DFT results

| Crystal | Space group | System | Functional | Result |
|---|---|---|---|---|
| trigonal AsGa₃P₂(112̄0) surface | P3m1, no. 156 | d_slab = 7.9 Å | PBE | ionization potential 5.22 eV |
| hexagonal MoSeTe | P6₃mc, no. 186 | - | LDA | calculated lowest direct band-gap energy E_dir 1.283 eV |